Calculated properties

crystal & case & method & remark & result \\
\hline
InGaZnO$_{4}$ in the amorphous phase & In atom (bonded to 5 O; 3.65 Å from the defect) at interstitial H (charge +1; as a hydroxyl; nearest metals In at 2.6 Å, Ga at 2.7 Å, Zn at 2.7 Å, Zn at 2.8 Å and Ga at 3.0 Å) & HSE06 on r²SCAN geometries & such values missed their lab check, which had only other elements; a learned potential made the glass; the sign means little, as η is near 1 & quadrupole coupling C_Q of ¹¹⁵In 150 MHz \\
amorphous In2O3 & In atom (bonded to 6 O at 2.12 to 2.32 Å), defect-free, quenched sample 3 & DFT-r2SCAN & such values missed their lab check, which had only other elements; a learned potential made the glass; the sign means little, as η is near 1 & quadrupole coupling C_Q of ¹¹⁵In -146 MHz; field-gradient asymmetry η 0.97 \\
amorphous In-Ga-Zn oxide (In:Ga:Zn = 2:1:1) & In atom (bonded to 5 O; 2.70 Å from the defect) at an O vacancy (charge +2; the missing O was bonded to 2 In and 2 Zn; nearest metals Zn at 1.8 Å, Zn at 2.1 Å, In at 2.3 Å, In at 2.7 Å and Ga at 3.3 Å) & HSE06 on r²SCAN geometries & such values missed their lab check, which had only other elements; a learned potential made the glass; includes a lasting rearrangement of the glass & quadrupole coupling C_Q of ¹¹⁵In -205 MHz \\
amorphous indium gallium oxide with an atomic In:Ga ratio of 2:1 & In atom (bonded to 5 O; 3.11 Å from the defect) at interstitial H (charge -1; as a hydroxyl; nearest metals Ga at 2.4 Å, In at 2.6 Å, In at 2.6 Å, Ga at 2.8 Å and In at 2.9 Å) & DFT-r2SCAN & such values missed their lab check, which had only other elements; a learned potential made the glass; metals trap two of the electrons, and in HSE06 such forms are almost never as stable as charge +1 & quadrupole coupling C_Q of ¹¹⁵In 111 MHz; field-gradient asymmetry η 0.81 \\
amorphous indium zinc oxide with an atomic In:Zn ratio of 1:3 & In atom (bonded to 6 O; 3.59 Å from the defect) at an O vacancy holding two H (charge +2; as one H on metal and a hydroxyl; the missing O was bonded to 2 In and 2 Zn; nearest metals Zn at 1.8 Å, Zn at 2.3 Å, In at 2.5 Å, In at 2.6 Å and Zn at 2.8 Å) & LAK on r²SCAN geometries & such values missed their lab check, which had only other elements; a learned potential made the glass & quadrupole coupling C_Q of ¹¹⁵In -310 MHz \\
amorphous In-Ga-Zn oxide (In:Ga:Zn = 3:1:2) & In atom (bonded to 5 O at 2.11 to 2.29 Å), defect-free, quenched sample 3 & LAK on r²SCAN geometries & such values missed their lab check, which had only other elements; a learned potential made the glass & quadrupole coupling C_Q of ¹¹⁵In 145 MHz \\
amorphous multicomponent oxide with In, Ga and Zn cations in a mole ratio of 4:1:1 & In atom (with a share of the trapped electrons; neighbours O at 2.12, 2.14, 2.20 and 2.63 Å; nearest metal In at 2.69 Å; 2.9 Å from the defect) at interstitial H (charge -1; as a hydroxyl; nearest metals In at 2.4 Å, In at 2.4 Å, In at 2.5 Å, In at 2.9 Å and Ga at 3.0 Å) & HSE06 on r²SCAN geometries & such values missed their lab check, which had only other elements; a learned potential made the glass; metals trap two of the electrons, and in HSE06 such forms are almost never as stable as charge +1; includes a lasting rearrangement of the glass & quadrupole coupling C_Q of ¹¹⁵In -349 MHz; field-gradient asymmetry η 0.70 \\
amorphous indium gallium oxide with an atomic In:Ga ratio of 1:1 & In atom (bonded to 6 O; 3.23 Å from the defect) at an O vacancy holding one H (charge +1; as H on metal; the missing O was bonded to 1 In and 2 Ga; nearest metals Ga at 1.8 Å, In at 2.0 Å, Ga at 2.7 Å, Ga at 3.0 Å and In at 3.2 Å) & LAK on r²SCAN geometries & such values missed their lab check, which had only other elements; a learned potential made the glass & quadrupole coupling C_Q of ¹¹⁵In 179 MHz \\
amorphous indium zinc oxide with an atomic In:Zn ratio of 1:1 & In atom (bonded to 4 O; to 6 O without the defect; 2.73 Å from the defect) at interstitial H (charge +1; as a hydroxyl; nearest metals In at 2.6 Å, In at 2.6 Å, In at 2.7 Å, In at 2.8 Å and In at 2.8 Å) & DFT-r2SCAN & such values missed their lab check, which had only other elements; a learned potential made the glass; includes a lasting rearrangement of the glass & quadrupole coupling C_Q of ¹¹⁵In 184 MHz; field-gradient asymmetry η 0.41 \\